| Compound | Symmetry | System | Method | Remark | Result |
|---|---|---|---|---|---|
| α-quartz silicon(IV) oxide | - | complex of a carbon substitutional on oxygen and a sulfur substitutional on oxygen (CO–SO), in its lowest form at each charge | HSE06 | the supercell may bias an open shell's anisotropy; not checked against measurements | change in charged-state formation energy at E$_{F}$ = VBM, q = +1, hydrostatic ΔV/V = -1.5% 2 meV; change in charged-state formation energy at E$_{F}$ = VBM, q = +1, hydrostatic ΔV/V = +1.5% 13 meV; formation energy at -2% (001) biaxial strain relative to the unstrained crystal, charge state +1, Fermi level at the valence band maximum -56 meV; formation energy at +2% (001) biaxial strain relative to the unstrained crystal, charge state +1, Fermi level at the valence band maximum 137 meV; formation energy at -1% strain under [100] uniaxial stress relative to the unstrained crystal, charge state +1, energetically most favourable orientation, Fermi level at the valence band maximum -45 meV; formation energy at +1% strain under [100] uniaxial stress relative to the unstrained crystal, charge state +1, energetically most favourable orientation, Fermi level at the valence band maximum -11 meV |
| wurtzite AlN | P63mc | S on N's site next to a vacancy of N, in its lowest form at each charge | HSE06 | not checked against measurements | change in charged-state formation energy at E$_{F}$ = VBM, q = +1, hydrostatic ΔV/V = -1.5% 234 meV; change in charged-state formation energy at E$_{F}$ = VBM, q = +1, hydrostatic ΔV/V = +1.5% -237 meV; formation energy at -2% (001) biaxial strain relative to the unstrained crystal, charge state +1, Fermi level at the valence band maximum 200 meV; formation energy at +2% (001) biaxial strain relative to the unstrained crystal, charge state +1, Fermi level at the valence band maximum -296 meV; formation energy at -1% strain under [100] uniaxial stress relative to the unstrained crystal, charge state +1, energetically most favourable orientation, Fermi level at the valence band maximum 0 meV; formation energy at +1% strain under [100] uniaxial stress relative to the unstrained crystal, charge state +1, energetically most favourable orientation, Fermi level at the valence band maximum -87 meV |
| HfSiO4 | I41/amd | N on O's site next to Si on Hf's site, in its lowest form at each charge | HSE06 | not checked against measurements | change in charged-state formation energy at E$_{F}$ = VBM, q = +1, hydrostatic ΔV/V = -1.5% -207 meV; change in charged-state formation energy at E$_{F}$ = VBM, q = +1, hydrostatic ΔV/V = +1.5% 163 meV; formation energy at -2% (001) biaxial strain relative to the unstrained crystal, charge state +1, Fermi level at the valence band maximum -763 meV; formation energy at -1% strain under [100] uniaxial stress relative to the unstrained crystal, charge state +1, energetically most favourable orientation, Fermi level at the valence band maximum -180 meV; formation energy at +1% strain under [100] uniaxial stress relative to the unstrained crystal, charge state +1, energetically most favourable orientation, Fermi level at the valence band maximum 119 meV |
| α-aluminum(III) oxide | R$\bar{3}$c | complex of an yttrium substitutional on aluminum and a zinc substitutional on aluminum (YAl–ZnAl), in its lowest form at each charge | HSE06 | the supercell may bias an open shell's anisotropy; not checked against measurements | change in charged-state formation energy at E$_{F}$ = VBM, q = +1, hydrostatic ΔV/V = -1.5% 470 meV; change in charged-state formation energy at E$_{F}$ = VBM, q = +1, hydrostatic ΔV/V = +1.5% -465 meV; formation energy at -2% (001) biaxial strain relative to the unstrained crystal, charge state +1, Fermi level at the valence band maximum 1245 meV; formation energy at +2% (001) biaxial strain relative to the unstrained crystal, charge state +1, Fermi level at the valence band maximum -1045 meV; formation energy at -1% strain under [100] uniaxial stress relative to the unstrained crystal, charge state +1, energetically most favourable orientation, Fermi level at the valence band maximum 185 meV; formation energy at +1% strain under [100] uniaxial stress relative to the unstrained crystal, charge state +1, energetically most favourable orientation, Fermi level at the valence band maximum -221 meV |
| monoclinic hafnium(IV) oxide | - | complex of a carbon substitutional on oxygen and a niobium substitutional on hafnium (CO–NbHf), in its lowest form at each charge | HSE06 | not checked against measurements | change in charged-state formation energy at E$_{F}$ = VBM, q = -1, hydrostatic ΔV/V = -1.5% 49 meV; change in charged-state formation energy at E$_{F}$ = VBM, q = -1, hydrostatic ΔV/V = +1.5% -26 meV; formation energy at -2% (001) biaxial strain relative to the unstrained crystal, charge state -1, Fermi level at the valence band maximum 86 meV; formation energy at +2% (001) biaxial strain relative to the unstrained crystal, charge state -1, Fermi level at the valence band maximum -44 meV; ΔE^f (q = -1, E$_{F}$ = E$_{v}$, σ ∥ [100], ε = -1%) 46 meV; ΔE^f (q = -1, E$_{F}$ = E$_{v}$, σ ∥ [100], ε = +1%) -41 meV |